Within r2SCAN + Boltzmann transport, D022-TiGa3 (I4/mmm) (remark: this method missed its lab check) is found to have a phonon-limited resistivity at 373 K (along a) of 14.8 μΩ cm, a phonon-limited resistivity at 373 K (along c) of 16.4 μΩ cm and a phonon-limited resistivity at 373 K (averaged over directions) of 15.3 μΩ cm.
Within PBEsol + Boltzmann transport, D022 tantalum trialuminide (I4/mmm) (D022 structure) (remark: the same calculation in r2SCAN missed its lab check) is found to have a phonon-limited resistivity at 373 K (along a) of 29.7 μΩ cm, a phonon-limited resistivity at 373 K (along c) of 27.8 μΩ cm and a phonon-limited resistivity at 373 K (averaged over directions) of 29.0 μΩ cm.
Within r2SCAN + SOC + Boltzmann transport, C49 hafnium disilicide (remark: the same calculation in r2SCAN missed its lab check) is found to have a phonon-limited resistivity at 373 K (along a) of 20.2 μΩ cm, a phonon-limited resistivity at 373 K (along b) of 52.7 μΩ cm, a phonon-limited resistivity at 373 K (along c) of 16.5 μΩ cm and a phonon-limited resistivity at 373 K (averaged over directions) of 23.2 μΩ cm.
MoPt2-type VNi2 was studied in r2SCAN + Boltzmann transport (remark: this method missed its lab check), where its phonon-limited resistivity at 373 K (along a) equals 12.3 μΩ cm, its phonon-limited resistivity at 373 K (along b) equals 17.2 μΩ cm, its phonon-limited resistivity at 373 K (along c) equals 54.5 μΩ cm and its phonon-limited resistivity at 373 K (averaged over directions) equals 19.0 μΩ cm.
CrB-type yttrium monosilicide was studied in r2SCAN + Boltzmann transport (remark: this method missed its lab check), where its phonon-limited resistivity at 373 K (along a) equals 93.8 μΩ cm, its phonon-limited resistivity at 373 K (along b) equals 48.5 μΩ cm, its phonon-limited resistivity at 373 K (along c) equals 15.3 μΩ cm and its phonon-limited resistivity at 373 K (averaged over directions) equals 31.0 μΩ cm.
C40 VSi2 (P6222) was studied in r2SCAN + Boltzmann transport (remark: this method missed its lab check), where its phonon-limited resistivity at 373 K (along a) equals 92.2 μΩ cm, its phonon-limited resistivity at 373 K (along c) equals 43.9 μΩ cm and its phonon-limited resistivity at 373 K (averaged over directions) equals 67.5 μΩ cm.
Within RPBE + Boltzmann transport, theta-copper dialuminide (remark: the same calculation in r2SCAN missed its lab check) is found to have a phonon-limited resistivity at 373 K (along a) of 7.38 μΩ cm, a phonon-limited resistivity at 373 K (along c) of 6.90 μΩ cm and a phonon-limited resistivity at 373 K (averaged over directions) of 7.21 μΩ cm.
SrAg5 (P6/mmm) was studied in r2SCAN + Boltzmann transport (remark: this method missed its lab check), where its phonon-limited resistivity at 373 K (along a) equals 13.0 μΩ cm, its phonon-limited resistivity at 373 K (along c) equals 5.83 μΩ cm and its phonon-limited resistivity at 373 K (averaged over directions) equals 9.23 μΩ cm.
Al4Ca (I4/mmm) was studied in r2SCAN + Boltzmann transport (remark: this method missed its lab check), where its phonon-limited resistivity at 373 K (along a) equals 23.4 μΩ cm, its phonon-limited resistivity at 373 K (along c) equals 59.3 μΩ cm and its phonon-limited resistivity at 373 K (averaged over directions) equals 29.3 μΩ cm.
CaCu2Si2 (I4/mmm) was studied in RPBE + Boltzmann transport (remark: the same calculation in r2SCAN missed its lab check), where its phonon-limited resistivity at 373 K (along a) equals 13.8 μΩ cm, its phonon-limited resistivity at 373 K (along c) equals 9.32 μΩ cm and its phonon-limited resistivity at 373 K (averaged over directions) equals 11.9 μΩ cm.
YNi2Ge2 (I4/mmm) was studied in PBEsol + Boltzmann transport (remark: the same calculation in r2SCAN missed its lab check), where its phonon-limited resistivity at 373 K (along a) equals 37.2 μΩ cm, its phonon-limited resistivity at 373 K (along c) equals 19.2 μΩ cm and its phonon-limited resistivity at 373 K (averaged over directions) equals 28.3 μΩ cm.
Within r2SCAN + Boltzmann transport, Ta2AlC MAX phase (P63/mmc) (remark: this method missed its lab check) is found to have a phonon-limited resistivity at 373 K (along a) of 13.0 μΩ cm, a phonon-limited resistivity at 373 K (along c) of 68.8 μΩ cm and a phonon-limited resistivity at 373 K (averaged over directions) of 17.8 μΩ cm.
Ta2Be (I4/mcm) was studied in r2SCAN + SOC + Boltzmann transport (remark: the same calculation in r2SCAN missed its lab check; the mean free path is too short for Boltzmann transport to be reliable), where its phonon-limited resistivity at 373 K (along a) equals 51.6 μΩ cm, its phonon-limited resistivity at 373 K (along c) equals 33.0 μΩ cm and its phonon-limited resistivity at 373 K (averaged over directions) equals 43.4 μΩ cm.
epsilon-NiIn was studied in r2SCAN + SOC + Boltzmann transport (remark: the same calculation in r2SCAN missed its lab check), where its phonon-limited resistivity at 373 K (along a) equals 32.8 μΩ cm, its phonon-limited resistivity at 373 K (along c) equals 4.58 μΩ cm and its phonon-limited resistivity at 373 K (averaged over directions) equals 10.7 μΩ cm.
cuprostibite (dicopper antimonide) was studied in PBEsol + Boltzmann transport (remark: the same calculation in r2SCAN missed its lab check), where its phonon-limited resistivity at 373 K (along a) equals 10.8 μΩ cm, its phonon-limited resistivity at 373 K (along c) equals 12.9 μΩ cm and its phonon-limited resistivity at 373 K (averaged over directions) equals 11.4 μΩ cm.
Within RPBE + Boltzmann transport, CaCu5 (P6/mmm) (remark: the same calculation in r2SCAN missed its lab check) is found to have a phonon-limited resistivity at 373 K (along a) of 9.97 μΩ cm, a phonon-limited resistivity at 373 K (along c) of 4.79 μΩ cm and a phonon-limited resistivity at 373 K (averaged over directions) of 7.33 μΩ cm.
Within RPBE + Boltzmann transport, MgAlSi (Pnma) (remark: the same calculation in r2SCAN missed its lab check) is found to have a phonon-limited resistivity at 373 K (along a) of 41.3 μΩ cm, a phonon-limited resistivity at 373 K (along b) of 11.1 μΩ cm, a phonon-limited resistivity at 373 K (along c) of 14.6 μΩ cm and a phonon-limited resistivity at 373 K (averaged over directions) of 16.4 μΩ cm.
Within RPBE + Boltzmann transport, MnP-type nickel monosilicide (remark: the same calculation in r2SCAN missed its lab check) is found to have a phonon-limited resistivity at 373 K (along a) of 12.4 μΩ cm, a phonon-limited resistivity at 373 K (along b) of 14.0 μΩ cm, a phonon-limited resistivity at 373 K (along c) of 14.0 μΩ cm and a phonon-limited resistivity at 373 K (averaged over directions) of 13.4 μΩ cm.
Within PBEsol + Boltzmann transport, YCo2Si2 (I4/mmm) (remark: the same calculation in r2SCAN missed its lab check) is found to have a phonon-limited resistivity at 373 K (along a) of 23.1 μΩ cm, a phonon-limited resistivity at 373 K (along c) of 12.8 μΩ cm and a phonon-limited resistivity at 373 K (averaged over directions) of 18.2 μΩ cm.
LiIr (P-6m2) was studied in PBEsol + Boltzmann transport (remark: the same calculation in r2SCAN missed its lab check), where its phonon-limited resistivity at 373 K (along a) equals 7.50 μΩ cm, its phonon-limited resistivity at 373 K (along c) equals 1880 μΩ cm and its phonon-limited resistivity at 373 K (averaged over directions) equals 11.2 μΩ cm.
LuGe2 (Cmcm) was studied in RPBE + Boltzmann transport (remark: the same calculation in r2SCAN missed its lab check), where its phonon-limited resistivity at 373 K (along a) equals 30.9 μΩ cm, its phonon-limited resistivity at 373 K (along b) equals 48.8 μΩ cm, its phonon-limited resistivity at 373 K (along c) equals 21.2 μΩ cm and its phonon-limited resistivity at 373 K (averaged over directions) equals 30.0 μΩ cm.
Within r2SCAN + SOC + Boltzmann transport, LaNi2Si (R-3m) (remark: the same calculation in r2SCAN missed its lab check) is found to have a phonon-limited resistivity at 373 K (along a) of 16.0 μΩ cm, a phonon-limited resistivity at 373 K (along c) of 61.5 μΩ cm and a phonon-limited resistivity at 373 K (averaged over directions) of 21.3 μΩ cm.
Within r2SCAN + Boltzmann transport, LaPd (Cmcm) (remark: this method missed its lab check) is found to have a phonon-limited resistivity at 373 K (along a) of 30.0 μΩ cm, a phonon-limited resistivity at 373 K (along b) of 38.7 μΩ cm, a phonon-limited resistivity at 373 K (along c) of 22.0 μΩ cm and a phonon-limited resistivity at 373 K (averaged over directions) of 28.7 μΩ cm.
Ti2PbC (P6_3/mmc) was studied in r2SCAN + SOC + Boltzmann transport (remark: the same calculation in r2SCAN missed its lab check), where its phonon-limited resistivity at 373 K (along a) equals 21.2 μΩ cm, its phonon-limited resistivity at 373 K (along c) equals 132 μΩ cm and its phonon-limited resistivity at 373 K (averaged over directions) equals 29.4 μΩ cm.